Simulation summary

monoclinic CsAlP2TeS6 (C2, no. 5)
functional: HSE06 hybrid DFT
calculated least direct gap: 3.08 eV
calculated band gap with spin-orbit coupling: 2.80 eV
calculated least direct gap with spin-orbit coupling: 3.00 eV

triclinic Rh2PdAl8 (P-1, no. 2)
functional: r2SCAN meta-GGA
formation energy: -0.59 eV/atom

monoclinic Zr2ZnAs (P21/m, no. 11)
functional: r2SCAN meta-GGA
formation energy: -0.85 eV/atom

tetragonal SrPdCuAs2 (P4/nmm, no. 129)
functional: r2SCAN meta-GGA
field gradient Vzz (Sr): -0.56 ×10²¹ V/m²
field gradient's asymmetry (Sr): 0.00
quadrupole coupling size (Sr): 4.15 MHz
highest NQR line (Sr): 0.692 MHz
field gradient Vzz (Cu): -0.49 ×10²¹ V/m²
field gradient's asymmetry (Cu): 0.00

hexagonal Dy3FeGaS7 (P63, no. 173)
functional: r2SCAN meta-GGA
electrons per atom (filled shells, S 3p): 4.7
band centre from the valence band top (filled shells, S 3p): -3.31 eV

orthorhombic CaIn5 (Immm, no. 71)
functional: r2SCAN meta-GGA
unscreened plasma energy of free electrons: 6.48 eV
least unscreened plasma energy over polarisations: 6.25 eV
lowest plasmon: 11.33 eV
plasmonic quality −ε1/ε2 at 633 nm: 1.7
sunlight absorbed by an opaque piece: 17 %
daylight through a 10 nm film: 17 %

tetragonal BaFe2CmO5 (P4/mmm, no. 123)
functional: r2SCAN+U
net moment: 0.00 μB per formula unit

AgGa8Al6 (P-3)
functional: r2SCAN meta-GGA
reflectance (450 nm): 81 %
reflectance (550 nm): 81 %
reflectance (633 nm): 81 %
reflectance (650 nm): 81 %

Tl2CrPu3O12 (C2/m)
functional: r2SCAN meta-GGA
effective density of valence states at 300 K: 1.2e+20 per cm³
distance to the next valence band of its spin: 0.06 eV
distance to the valence top of the other spin: 0.73 eV

orthorhombic Sr4RhGa3 (Pmm2, no. 25)
functional: r2SCAN meta-GGA
colour CIELAB (L*): 75
colour CIELAB (a*): -1
colour CIELAB (b*): 5
colour CIELAB (C*): 5

BaCaZn10 (Pmmm)
functional: r2SCAN meta-GGA
states at the Fermi level: 0.34 per eV per atom

orthorhombic ordered W0.5Mo0.5B (Amm2, no. 38)
functional: r2SCAN meta-GGA
absorption of a small sphere in water (400 to 700 nm): 15 μm²/μm³
absorption of a small sphere in water (700 to 1350 nm): 3.7 μm²/μm³